[DFT-LDA] tetragonal AuPd₂In (P4/mmm): average volume per atom = 16 A^3/atom
[vdW-DF2] hexagonal SrHOBr (P6₃mc): wavenumber of the lowest-lying optical phonon at the Brillouin zone centre (negative if imaginary) = 29.32 1/cm
[DFT (PBEsol)] monoclinic Na₂SnZrTe₄ (P2/m): G_VRH = 18.91 GPa, E_VRH = 47.31 GPa, isotropic Poisson ratio (VRH) = 0.251, speed of sound (longitudinal, polycrystalline) = 3.257 km/s, polycrystalline shear wave velocity = 1.878 km/s, Debye characteristic temperature from elastic data = 200.6 K
[DFT (PBEsol)] hexagonal Ti₂VC (P6₃/mmc) (remark: without LO-TO splitting): highest-frequency Γ mode without LO–TO splitting = 643 1/cm
[r²SCAN+SOC] orthorhombic ordered Hf₀.₂Zr₀.₈ (Immm): average volume per atom = 23 A^3/atom
[DFT (PBEsol)] Ag5Pt (Cmmm): bulk modulus B = 141 GPa
[r2SCAN meta-GGA] monoclinic BeMg₃Te₄ (Cm), uniaxial strain ε = -0.5% along [010]: average volume per atom = 31 A^3/atom
[HSE06 hybrid DFT] orthorhombic ordered In₀.₈Al₀.₂As₀.₄P₀.₆ (Imm2): theoretical electronic band gap = 1.3 eV
[r2SCAN meta-GGA] monoclinic Rb₂SnCd₂Te₄ (C2/m): average of the 4 shortest interatomic distances from the Cd site = 2.882 Å
[rVV10] monoclinic ordered ScIn₀.₅Ga₀.₅S₃ (Pm) (remark: doubtful): me* = 0.60 m0
[r2SCAN meta-GGA] rhombohedral ordered In₀.₄Al₀.₆Sb (R3̄m): near-Fermi-level density of states (DOS, window half-width ≈ 0.2 eV) = 0.578 states/eV per atom
[DFT (PBEsol)] tetragonal ZrTiAg (I4mm), uniaxial strain ε = +2% along [100]: near-Fermi-level density of states (DOS, window half-width ≈ 0.2 eV) = 0.660 states/eV per atom, Fermi-surface average of vF = 3.333 10⁵ m/s, energy difference ΔE with respect to the unstrained lattice = 2.056 meV atom⁻¹, uniaxial normal stress (compression negative) = 1.938 GPa